Simulation summary

HSE gives La–Si co-doped polar o-phase HfO2 (Pca2_1) with La on 12.5% and Si on 6.25% of cation sites, compensated by vacancies on 3.12% of O sites (no applied stress, random alloy modelled by one Hf26La4Si2O62 SQS, single-domain, axis convention: 1 the longest axis, 3 parallel to P on the fluorite-referenced branch) (remark: not checked against measurements) a piezoelectric constant d33 of -1.7 pm/V, a piezoelectric constant d31 of -3.5 pm/V, a piezoelectric constant d32 of 0.7 pm/V, a piezoelectric constant d15 of 10.7 pm/V, a piezoelectric constant d24 of 30.4 pm/V and a piezoelectric constant d33,f of a clamped film (along c) of -2.35 pm/V.

GGA-PBEsol gives Sn-doped wurtzite ZnO with Sn on 2.08% of cation sites and charge-compensating vacancies on 2.08% of cation sites (zero external stress, random alloy modelled by one Zn46SnO48 SQS, no domain walls) (remark: the same calculation in r2SCAN+rVV10 missed its lab check; the gap is narrow, which makes responses unsure) a piezoelectric constant d33 of 13.8 pm/V, a piezoelectric constant d31 of -6.2 pm/V, a piezoelectric constant d15 of -13.1 pm/V and a piezoelectric constant d33,f of a clamped film (along c) of 7.27 pm/V.

LDA predicts that non-centrosymmetric orthorhombic Pca21 ZrO2 co-substituted with N on 3.12% of the anion positions and Cl on 3.12% of the anion positions (fully relaxed (zero stress), Zr32O60N2Cl2 supercell, single ferroelectric domain, Voigt axes 1 ∥ long lattice vector and 3 ∥ P counted from fluorite) (remark: not checked against measurements) has a piezoelectric constant d33 of -3.3 pm/V, a piezoelectric constant d31 of -0.8 pm/V, a piezoelectric constant d32 of -3.1 pm/V, a piezoelectric constant d15 of -2.4 pm/V, a piezoelectric constant d24 of 8.3 pm/V and a piezoelectric constant d33,f of a clamped film (along c) of -4.68 pm/V.

LDA gives Ca-doped polar orthorhombic (Pca2_1) HfO2 with Ca on 3.12% of cation sites, compensating vacancies on 1.56% and uncompensated vacancies on 1.56% of the O sites (no applied stress, random alloy modelled by one Hf31CaO62 SQS, single-domain, axis convention: 1 the longest axis, 3 parallel to P on the fluorite-referenced branch) (remark: not checked against measurements) a piezoelectric constant d33 of -2.9 pm/V, a piezoelectric constant d31 of -0.6 pm/V, a piezoelectric constant d32 of -2.0 pm/V, a piezoelectric constant d15 of -1.0 pm/V, a piezoelectric constant d24 of 8.0 pm/V and a piezoelectric constant d33,f of a clamped film (along c) of -3.82 pm/V.